Simulation summary

Compound & System & Method & Remark & ¹⁷O quadrupolar coupling constant C_Q [MHz] \\
\hline
reduced-density amorphous InGaZnO$_{4}$ (ρ = 5.53 g cm⁻³) & O atom (bonded to 1 In and 2 Ga at 1.84 to 2.09 Å), defect-free, quenched sample 6 & HSE06 on r²SCAN geometries & such values missed their lab check; a learned potential made the glass & 5.83 \\